r²SCAN run on Ra3In2O6 (I4/mmm) finished: formation energy = -2.30 eV per atom